Crystal  Space group  Theory  Result  lab value
silicon disulfide (SiS₂)  I4₁22  HSE06+D3  calculated least direct gap 3.14 eV; density 2.44 g/cm³; energy above competing phases 29 meV/atom  SiS2 (Ibam): density = 2020 kg/m³ (298 K)
CsReO₂F₄  Cm  HSE06 hybrid DFT  calculated least direct gap 4.88 eV  -
spinel-type lithium molybdate  -  r2SCAN meta-GGA  calculated least direct gap 4.41 eV  -
α-bismuth triborate  -  HSE06 hybrid DFT  calculated least direct gap 5.89 eV  -